DFT results

RuCo3Zr4Si4 [P-1]; HSE (remark: doubtful: it includes the strain energy of another functional's geometry); excess enthalpy over a mechanical mixture of Cmcm ZrCoSi and Cmcm ZrRuSi: -2.563 meV per atom